Computed values

RuO4 adsorbed on diamond(100)-(2×1) with one H on each dimer atom, molecular adsorption, coverage 0.99 nm⁻² by rev-vdW-DF2//r²SCAN+rVV10 (remark: not checked against measurements; the gap nearly closes, so it's sensitive to the cell and method) -> adsorption energy (negative if bound) -0.36 eV
SiH4 adsorbed on bare α-Al2O3(0001), coverage 0.73 per nm², intact by ωB97M-V//r²SCAN+rVV10 (remark: not checked against measurements; at best metastable, as a reacted form is lower in r2SCAN+rVV10) -> adsorption energy (negative if bound) -0.53 eV
HfI4 on Mo(110) precovered with 0.5 ML O in threefold hollow sites, (2×1) cell, molecular adsorption, coverage 0.89 nm⁻² by vdW-DF2 (remark: not checked against measurements) -> adsorption energy (negative if bound) -2.17 eV
iPrOH adsorbed on hydroxylated monoclinic HfO2(-111), with 2.3 terminal OH and 2.3 bridging OH per nm², coverage 0.76 per nm², intact by RPBE-D3//r²SCAN+rVV10 (remark: not checked against measurements) -> adsorption energy (negative if bound) -1.25 eV
atomic Cl adsorbed on bare C54-TiSi2(001), surface coverage 0.64 /nm² by RPA@PBEsol//r²SCAN+rVV10 (remark: not checked against measurements; the clean slab may have lower forms; the thin slab distorts; the surface is metastable, as it has a lower form; a bond of the surface opens) -> adsorption energy (negative if bound) -3.83 eV
Rh(CH2CHCH2)3 on NH/Rh(111) at a precoverage of 3.8 NH/nm², supercell area of 1.57 nm² by rev-vdW-DF2 (remark: this method missed its lab check on clean surfaces) -> adsorption energy (negative if bound) -1.00 eV
SF6 on clean InP(110), molecular adsorption, coverage 0.68 nm⁻² by rev-vdW-DF2//r²SCAN+rVV10 (remark: the same calculation in r2SCAN+rVV10 missed its lab check; at best metastable, as a reacted form is lower in r2SCAN+rVV10) -> adsorption energy (negative if bound) -0.21 eV
Ti(CH3)2Cp2 adsorbed on Si-terminated TiSi(210) (axes b < c < a) by rev-vdW-DF2 (remark: this method missed its lab check) -> adsorption energy (negative if bound) -1.08 eV, formation energy (against Ti(s), CH4(g) and H2(g)) 10.37 eV
trisilylamine adsorbed on a free monolayer of h-BN, molecular adsorption, coverage 0.74 nm⁻² by HSE06-D3//r²SCAN+rVV10 (remark: not checked against measurements) -> adsorption energy (negative if bound) -0.60 eV
B(NMe2)3 adsorbed on α-cristobalite SiO2(101) with 4.9 single silanols per nm², molecular adsorption, coverage 0.61 nm⁻² by r²SCAN+rVV10 (remark: this method missed its lab check) -> adsorption energy (negative if bound) -0.84 eV
CH3 adsorbed on Al/Rh-terminated RhAl(110) by RPBE//rev-vdW-DF2 (remark: the same calculation in rev-vdW-DF2 missed its lab check) -> adsorption energy (negative if bound) -1.36 eV, formation energy (against CH4(g) and H2(g)) 1.02 eV
SiH3(NMe2) adsorbed on Ge(100)-(2×1), with one Cl on each dimer atom, molecular adsorption, coverage 0.78 nm⁻² by r²SCAN+rVV10 (remark: not checked against measurements; at best metastable, as a reacted form is lower in r2SCAN+rVV10) -> adsorption energy (negative if bound) -0.33 eV
SiMe3(NMe2) adsorbed on β-Si3N4(0001) with 6.0 F and 6.0 NH per nm², molecular adsorption, coverage 0.67 nm⁻² by RPA@PBEsol//r²SCAN+rVV10 (remark: not checked against measurements) -> adsorption energy (negative if bound) -0.34 eV
chd adsorbed on Si-terminated Mo5Si3(110), chd: 1,3-cyclohexadiene by RPBE//rev-vdW-DF2 (remark: the same calculation in rev-vdW-DF2 missed its lab check) -> adsorption energy (negative if bound) -0.49 eV, formation energy (against CH4(g) and H2(g)) 6.78 eV
GaMe3 adsorbed on Si0.5Ge0.5(100)-(2×1), with one Cl on each dimer atom, molecular adsorption, coverage 0.82 nm⁻² by rev-vdW-DF2//r²SCAN+rVV10 (remark: not checked against measurements; one random arrangement of the alloy; at best metastable, as a reacted form is lower in r2SCAN+rVV10) -> adsorption energy (negative if bound) -0.34 eV
atomic O adsorbed on GaN(0001), with NH2 on three in four of the top Ga atoms and NH3 on the rest, coverage 0.95 per nm² by HSE06-D3//r²SCAN+rVV10 (remark: not checked against measurements; the slab has an unscreened polarization field) -> adsorption energy (negative if bound) -2.75 eV, adsorption energy (against half a free O2 molecule) -0.04 eV
HfCl4/hexagonal La2O3(0001) (clean), molecular adsorption, coverage 0.83 nm⁻² by ωB97M-V//r²SCAN+rVV10 (remark: not checked against measurements) -> adsorption energy (negative if bound) -2.97 eV
CH3F adsorbed on Si(111)-(1×1)-H with monolayer H termination of the top Si atoms, molecular adsorption, coverage 0.87 nm⁻² by rev-vdW-DF2//r²SCAN+rVV10 (remark: not checked against measurements) -> adsorption energy (negative if bound) -0.13 eV
CH3Cl/RuSi(110) (CsCl-type, Ru/Si-terminated) by rev-vdW-DF2 (remark: this method missed its lab check) -> adsorption energy (negative if bound) -0.48 eV, formation energy (against CH4(g), HCl(g) and H2(g)) 0.37 eV
CO adsorbed on bare TiN(111), ending in Ti, coverage 1.08 per nm², intact by RPBE (remark: the same calculation in r2SCAN+rVV10 missed its lab check; the slab's magnetism is unchecked) -> adsorption energy (negative if bound) -2.48 eV
GaMe3 adsorbed on bare bixbyite In2O3(111), molecular adsorption, coverage 0.56 nm⁻² by HSE06-D3//r²SCAN+rVV10 (remark: not checked against measurements; at best metastable, as a reacted form is lower in r2SCAN+rVV10) -> adsorption energy (negative if bound) -1.65 eV
SiBr(CH3)3 on W(110) by r²SCAN+rVV10//rev-vdW-DF2 (remark: the same calculation in rev-vdW-DF2 missed its lab check) -> adsorption energy (negative if bound) -0.89 eV, formation energy (against CH4(g), SiH4(g), HBr(g) and H2(g)) -1.21 eV
CH3F adsorbed on Al-terminated γ-TiAl(110) by r²SCAN+rVV10//rev-vdW-DF2 (remark: the same calculation in rev-vdW-DF2 missed its lab check; the slab's lower magnetic state isn't used) -> adsorption energy (negative if bound) -0.33 eV, formation energy (against CH4(g), HF(g) and H2(g)) 0.87 eV
EtCpH adsorbed on Co/Si-terminated CoSi2(110), EtCpH: 1-ethylcyclopentadiene by r²SCAN+rVV10//rev-vdW-DF2 (remark: the same calculation in rev-vdW-DF2 missed its lab check) -> adsorption energy (negative if bound) -1.93 eV, formation energy (against CH4(g) and H2(g)) 6.09 eV
aniline adsorbed on bare β-Ga2O3(010), coverage 0.73 per nm², intact by rev-vdW-DF2//r²SCAN+rVV10 (remark: the surface is metastable, as it has a lower form) -> adsorption energy (negative if bound) -1.99 eV
N2H4 adsorbed on Ru(0001) with an O precoverage of 5.9 nm⁻², supercell area of 1.02 nm² by rev-vdW-DF2 (remark: this method missed its lab check on clean surfaces) -> adsorption energy (negative if bound) -1.72 eV, change in adsorption energy from the clean surface (positive if weaker) 0.01 eV
tricarbonyl(1,3-cyclohexadiene)ruthenium adsorbed on bare Cu(111), coverage 1.14 per nm², intact by r²SCAN+rVV10 (remark: this method missed its lab check; at best metastable, as a reacted form is lower in r2SCAN+rVV10) -> adsorption energy (negative if bound) -1.17 eV
BuNH2 adsorbed on bare Cu2O(111), molecular adsorption, coverage 0.81 nm⁻² by ωB97M-V//r²SCAN+rVV10 -> adsorption energy (negative if bound) -2.22 eV
H2O on fluorinated wurtzite ZnO(0001) (5.6 bridging F/nm²), molecular adsorption, coverage 0.92 nm⁻² by rev-vdW-DF2//r²SCAN+rVV10 (remark: not checked against measurements; the slab has an unscreened polarization field; a bond of the surface opens) -> adsorption energy (negative if bound) -1.00 eV
CH3OH adsorbed on the (100) facet of RuAl with Al as the terminating layer by optB88-vdW//rev-vdW-DF2 (remark: the same calculation in rev-vdW-DF2 missed its lab check) -> adsorption energy (negative if bound) -0.80 eV, formation energy (against CH4(g), H2O(g) and H2(g)) 0.36 eV
PhSH adsorbed on hydroxylated anatase TiO2(001), with 4.7 terminal OH per nm², molecular adsorption, coverage 0.78 nm⁻² by RPBE-D3//r²SCAN+rVV10 (remark: not checked against measurements; the real surface's reconstruction is left out) -> adsorption energy (negative if bound) -0.83 eV
atomic Cl adsorbed on Al-terminated θ-CuAl2(001) precovered with 21.9 Cu per nm², supercell area of 1.46 nm² by optB88-vdW//rev-vdW-DF2 (remark: the same calculation in rev-vdW-DF2 missed its lab check on clean surfaces; the surface itself rearranges; the layer rearranges into a lower form than its reference; the layer has a lower arrangement that the search missed; the layer is metastable) -> adsorption energy (negative if bound) -3.83 eV, change in adsorption energy from the clean surface (positive if weaker) 0.10 eV